[r²SCAN+rVV10] pristine Mo(110) slab, band of the C-H stretch of CH bonded to two C and Mo (one mode per cell) at the reacting site after the step RuCp2 → Ru(C5H5)* + C5H5*, supercell cross-section 1.1 nm² (remark: not checked against measurements; the product may have lower forms): IR intensity per cell with the field normal to the surface = 0.0 km/mol
[r²SCAN+rVV10] Si(100)-(2×1)-H phase with all dimers doubly occupied as H–Si–Si–H, band of the Ir-Si stretch of Si bonded to Ir and three Si (mixed with the motion of the slab's own bonds; one mode per cell) at the reacting site after the step Si-H* + Ir(acac)3 → Si-Ir(acac)2* + Hacac, supercell cross-section 1.2 nm² (remark: not checked against measurements; the product may have lower forms; less sure, as it couples to atoms that were held): IR intensity per cell with the field normal to the surface = 21 km/mol
[r²SCAN+rVV10] hydroxylated monoclinic HfO2(-111), with 2.3 terminal OH and 2.3 bridging OH per nm², band of the twist of CH2 bonded to two C (mixed with the twist of CH2 bonded to C and Si; one mode per cell) at the reacting site after the step O-H* + Si(nPr)Cl3 → O-Si(nPr)Cl2* + HCl, 1.3 nm² cell (remark: not checked against measurements; the product may have lower forms): IR intensity per cell with the field normal to the surface = 0.3 km/mol
[r²SCAN+rVV10] β-phase Si3N4 (0001) surface with areal densities of 6.0 NH2/nm² and 6.0 NH/nm², band of the Si-N stretch of NH2 bonded to Si (mixed with the motion of the slab's own bonds; 3 modes per cell) at the reacting site after the step N-H* + Hf(MeCp)2Me(OMe) → N-Hf(MeCp)2(OMe)* + CH4, supercell cross-section 1.5 nm² (remark: not checked against measurements; the product may have lower forms): IR intensity per cell with the field normal to the surface = 5.4 km/mol
[PBEsol] α-cristobalite SiO2(101) with 4.9 single silanols per nm², band of the skeletal bend at C bonded to three C and Ru (mixed with the symmetric Ru-C stretch of C bonded to three C and Ru; C-C stretch of CH3 bonded to C; the 2nd highest in wavenumber of 4 such; one mode per cell) at the reacting site after the step O-H* + Ru(EtCp)(dmpd) → O-Ru(dmpd)* + EtCpH (dmpd = 2,4-dimethylpentadienyl), 1.6 nm² cell (remark: not checked against measurements; the product may have lower forms; rough, from few k-points): in-plane infrared intensity I_x + I_y per cell = 0.7 km/mol
[rev-vdW-DF2] a-InGaZnO4 with 6.9 surface OH sites per nm², band of the bend of OH bonded to Ga and W (the higher in wavenumber of 2 such; one mode per cell) at the reacting site after the step O-H* + WF6 → O-WF5* + HF, supercell cross-section 1.2 nm² (remark: not checked against measurements; one small patch, and a learned potential made the glass; the product may have lower forms): IR intensity per cell with the field normal to the surface = 15 km/mol
[PBEsol] pristine Ru(0001) slab, band of the antisymmetric C-H stretch of CH3 bonded to Al (2 modes per cell) at the reacting site before the step AlMe2* → AlMe* + Me* (earlier: AlMe3 monomer dissociates at its bond to Me), supercell cross-section 1.0 nm² (remark: not checked against measurements; one Me had left the Al atom beforehand, which the equation doesn't show; other bonds also changed, which the equation doesn't show): IR intensity per cell with the field normal to the surface = 0.0 km/mol